Computed values

| crystal | space group | system | method | remark | result |
|---|---|---|---|---|---|
| orthorhombic antipolar HfO$_2$ (space group No. 61, Pbca) containing scandium on 6.25% and niobium on 6.25% of its cation sites | - | stress-free, one quasi-random Hf28Sc2Nb2O64 cell | PBEsol | not checked against measurements | relative energy with respect to the ferroelectric Pca2_1 phase -14.0 meV per formula unit |
| In$_2$O$_3$ (amorphous) | - | O atom (bonded to 3 In; 2.92 Å from the defect) at an O vacancy holding one H (charge +1; as H on metal; the missing O was bonded to 3 In; nearest metals In at 1.6 Å, In at 2.2 Å, In at 2.4 Å, In at 3.1 Å and In at 3.8 Å) | r2SCAN | not checked against measurements; a learned potential made the glass; includes a lasting rearrangement of the glass; without the cell's charged background, about 0.2 eV higher per unit of positive charge; with the core hole its sign may differ | initial-state chemical shift of the O 1s binding energy from its mean in the defect-free film 0.01 eV; initial-state O 1s core-level binding energy shift relative to the same atom in the defect-free structure 0.07 eV |
| gaseous Ru(allyl)(CO)2 | - | name: (allyl)dicarbonylruthenium | ωB97M-V//ωB97X-D3(BJ) | - | Ru 4d contribution to the orbital from which the electron is removed in vertical ionisation 84 %; O 2p contribution to the orbital from which the electron is removed in vertical ionisation 7 %; C 2p contribution to the orbital from which the electron is removed in vertical ionisation 7 %; √⟨r²⟩ of the orbital emptied upon vertical ionization 1.4 Å |
| gaseous GaMe2(NCO)⁺ | - | doublet, cation of: (isocyanato)dimethylgallium | ωB97X-D3(BJ) | - | Hirshfeld charge on Ga 0.76 e; least positive partial charge on a single methyl ligand from Hirshfeld population analysis 0.09 e; max. Hirshfeld charge on one Me ligand 0.28 e; Hirshfeld charge on the isocyanato ligand -0.12 e; Hirshfeld spin population on the Ga atom 0.12; minimum Hirshfeld spin population of an individual coordinated methyl group 0.12 |
| ordered Hf$_{0.5}$Zr$_{0.5}$O$_2$ | Pc, No. 7 | Mg-on-Hf substitution, polar orthorhombic phase, Hf and Zr in alternate (001) planes, charge -1, spin 1/2, about C1 symmetry, nucleus: Zr with 7 O at 2.01 to 2.28 Å, 2.28 Å from the atom with the most spin | HSE06 | the isotropic part is numerically unsure by about 3 MHz; the isotropic part lacks core polarization | ⁹¹Zr Fermi contact term A$_{iso}$ 8.83 MHz |
| monoclinic ZrO$_2$($\bar{1}$11), hydroxylated (4.5 bridging OH per nm²) | - | H2O adsorbed on a full inhibitor layer of butanal (bound by butanal + H* → C4H9O*; 3.0 per nm²), 1.33 nm² cell | transition-state theory on r²SCAN+rVV10 | this method missed its lab check on layers' densities and losses | Arrhenius activation energy of molecular desorption at 250 °C 1.22 eV; log10 of the pre-exponential factor for molecular desorption in s⁻¹ at 250 °C 16.8; log10(k$_{des}$/s⁻¹) for molecular desorption at 150 °C 2.2; log10(k$_{des}$/s⁻¹) for molecular desorption at 250 °C 5.0; log10(k$_{des}$/s⁻¹) for molecular desorption at 350 °C 6.9; log10(k$_{des}$/s⁻¹) for molecular desorption at 450 °C 8.3 |
| HBr/a-HfO$_2$ (coverage 5.0 nm⁻², clean starting surface) | - | 1.20 nm² cell | r²SCAN+rVV10 | a rebuilt layer, which a real surface needn't reach; one patch of a glass that a learned potential made | total number of ruptured back bonds in the cell 6 |
| [Ti(C$_5$H$_7$O$_2$)(OH)$_3$(H$_2$O)] in aqueous solution | - | octahedral, singlet, ligand bound by 2 carbonyl O; ligand, in any protonation state: acetylacetonate | ωB97M-V/SMD//B3LYP-D4 with 12 explicit outer waters | - | summed IAO partial charge of the outer waters 0.03 e |
| amorphous InGaZnO4 (cooled at 3 K/ps) | - | O atom (bonded to 1 In, 1 Ga and 1 Zn; to 1 In, 1 Ga and 2 Zn without the defect; 2.71 Å from the defect) at an O vacancy (charge +2; the missing O was bonded to 1 In, 2 Ga and 1 Zn; nearest metals In at 2.2 Å, Zn at 2.4 Å, Ga at 2.5 Å, Ga at 2.8 Å and In at 3.1 Å) | LAK on r²SCAN geometries | such values missed their lab check; a learned potential made the glass | ¹⁷O quadrupole coupling constant (C_Q) 4.16 MHz |
| hydroxylated wurtzite ZnO(0001), with 5.6 bridging OH per nm² | - | surface O atom (bonded to H and Zn, and to Ga of the adsorbate; 0.5 Å above the adsorbate-free surface's top heavy atom) beside the adsorbed product of the step O-GaEt2* + H2O → O-GaEt(OH)* + C2H6 (earlier: GaEt3 binds at O-H and loses Et as C2H6), coverage 0.92 per nm² | r²SCAN on r²SCAN+rVV10 geometries | the slab has an unscreened polarization field; the product may have lower forms | ground-state partial charge on O from Bader analysis -1.31 e; O Bader charge (core-hole state, incl. hole charge) -0.85 e |
| Ta-substituted 2H-MoTe$_2$ (P63/mmc, 3.12% of Mo replaced, N_Ta = 4.1×10²⁰ cm⁻³) | - | bulk layered crystal, periodic array of neutral dopants, at the undoped r2SCAN+rVV10 lattice, no spin-orbit coupling | TASK on r²SCAN+rVV10 geometries | not checked against measurements; the sampled k-points may miss some valleys | valence band maximum relative to the Fermi level 0.079 eV; CBM position above E$_F$ 1.140 eV |
| bare Ir(111) | - | Cl atom (bonded to Ta, and to Ir of the surface; one of 4 alike) of intact adsorbed TaCl5, coverage 0.98 per nm² | PBEsol ΔSCF on r²SCAN+rVV10 geometries | its lab check passed, but had no case like this | Cl 2p3/2 core-level binding energy relative to E$_F$ (calibrated against one experimental peak) 198.35 eV |